First-principles data

| formula | symmetry | method | result |
|---|---|---|---|
| Ba2 Cu1 Mg6 Zn1 | Fm$\bar{3}$m | r2SCAN | field gradient Vzz (Ba) 0.00 ×10²¹ V/m²; field gradient Vzz (Mg) -2.59 ×10²¹ V/m²; field gradient's asymmetry (Mg) 0.00; quadrupole coupling size (Mg) 12.5 MHz; highest NQR line (Mg) 3.74 MHz; field gradient Vzz (Cu) 0.00 ×10²¹ V/m² |
| Br6 Mg1 Na1 U1 | P$\bar{3}$1c | r²SCAN+U shifted to the HSE06 gap | refractive index at long wavelengths 1.83; electronic permittivity 3.34; refractive index at 589 nm 1.88; birefringence at long wavelengths 0.036; birefringence at 589 nm 0.043; Abbe number 17 |
| Ga1 Ir4 Y4 | C2/m | r2SCAN | elastic constant (C44) 33.3 GPa; elastic constant (C55) 56.5 GPa; elastic constant (C66) 42.1 GPa; elastic constant (C15) 2.3 GPa; elastic constant (C25) -7.4 GPa; elastic constant (C35) -7.5 GPa |
| Co1 Ga2 Ge1 O6 | C2/c | r²SCAN+U | nearest neighbours (Ga–O) 1.81 Å; nearest neighbours (Ge–O) 1.85 Å; nearest neighbours (Co–O) 2.04 Å |
| Ca4 F14 Zn3 | P$\bar{6}$2m | r2SCAN | volume 12 Å³ per atom |
| Cu3Sn | R-3m | r2SCAN | mean Bader basin volume (Cu) 12.7 Å³; mean Bader basin volume (Sn) 19.8 Å³ |
| Pt1 Rh5 V2 | Amm2 | r2SCAN | reflectance (450 nm) 73 %; reflectance (550 nm) 73 %; reflectance (633 nm) 72 %; reflectance (650 nm) 71 % |
| Ag1 Ba2 Ni1 Zn6 | Fm$\bar{3}$m | r2SCAN | colour CIELAB (L*) 81; colour CIELAB (a*) -2; colour CIELAB (b*) 0.00; colour CIELAB (C*) 2 |
| Au2 Pd5 Zn1 | I4/mmm | r2SCAN | states at the Fermi level per eV per atom of its element (Pd 4d) 0.79; states at the Fermi level per eV per atom of its element (Au 5d) 0.12; states at the Fermi level per eV per atom of its element (Zn 3d) 0.004 |
| C1 Hf4 N3 | R$\bar{3}$m | r2SCAN | plasma frequency 7.22 eV; rms Fermi velocity 9.56 ×10⁵ m/s; resistivity times mean free path 9.53 ×10⁻¹⁶ Ω m²; lowest plasma frequency 6.31 eV; highest plasma frequency 7.63 eV; resistivity times mean free path along best axis 8.68 ×10⁻¹⁶ Ω m² |
| Li1 O8 W2 Y1 | P2/c | r2SCAN | elastic constant (C44) 26.5 GPa; elastic constant (C55) 40.3 GPa; elastic constant (C66) 56.6 GPa; elastic constant (C15) -6.5 GPa; elastic constant (C25) 32.5 GPa; elastic constant (C35) -0.8 GPa |
| Sb2 Se3 | Fdd2 | r²SCAN+rVV10 shifted to the HSE06 gap | theoretical onset above band gap 0.01 eV; onset of direct absorption at 10 per μm 1.00 eV; direct absorption at 589 nm 46 per μm; efficiency of an ideal solar cell 0.5 μm thick by direct absorption 16.3 % |